## Hf5Ti2C7 (space group C2/m), neutral Hf vacancy (site 1 of 3), 42-atom cell
hybrid DFT (HSE06) results
average DOS within approximately ±0.4 eV of the Fermi level: 0.204 states/eV per atom